DFT results

| compound | symmetry | system | method | remark | result |
|---|---|---|---|---|---|
| ordered Hg0.6Zn0.4Te | Cm | - | DFT (LDA) | - | calculated HOMO-LUMO gap 0.000 eV |
| InGa3Se3S | - | Fe substituting for Ga (next to 1 In, 1 S and 2 Se) in a sheet, 1 in 12 | DFT-HSE06 | - | calculated HOMO-LUMO gap 1.401 eV; M_tot per cell 3 Bohr magnetons; largest on-site spin moment 3.351 Bohr magnetons |
| ordered Hg0.625Zn0.375Te | P1 | Bi atom occupying a Te lattice site (site 2 of 8), 1 in 16 | DFT-PBEsol | - | calculated HOMO-LUMO gap 0.000 eV |
| Ge6SSe3Te2 | P3m1 | neutral Te vacancy defect (site 2 of 2), 36-atom cell | mTASK | - | calculated HOMO-LUMO gap 0.000 eV |
| LiLa2FeO6 | R-3 | Rh atom occupying a Fe lattice site, 1 in 4 | DFT-HSE06 | not the ground state | calculated HOMO-LUMO gap 1.518 eV; M_tot per cell 11 Bohr magnetons; largest on-site spin moment 2.719 Bohr magnetons |
| CsNa2H3 | Immm | Pb substituting for Na, 1 in 18 | DD-RSH-CAM | - | calculated HOMO-LUMO gap 2.667 eV; M_tot per cell 1 Bohr magnetons; largest on-site spin moment 0.063 Bohr magnetons |
| tetragonal strontium hafnium oxide | - | Ta atom occupying a Hf lattice site, 25% Ta | r²SCANh | - | calculated HOMO-LUMO gap 0.000 eV |
| ordered In0.75Al0.25P0.75Sb0.25 | Pm | neutral Sb self-interstitial, 32-atom cell | DFT-r2SCAN | doubtful: the moment doesn't fit the electron count, so bands are partly filled on this k-mesh | calculated HOMO-LUMO gap 0.000 eV |